Calculations on RbTlCdCl6 [P312] with r²SCAN+rVV10 yield a mean atoms-in-molecules (AIM) charge on Rb of 0.89 e, a mean atoms-in-molecules (AIM) charge on Tl of 1.41 e, a mean atoms-in-molecules (AIM) charge on Cd of 1.23 e and a mean atoms-in-molecules (AIM) charge on Cl of -0.59 e.

Calculations on Li2Eu5O8 [C2/m] with r2SCAN meta-GGA yield a mean atomic volume of 13 Å³/atom.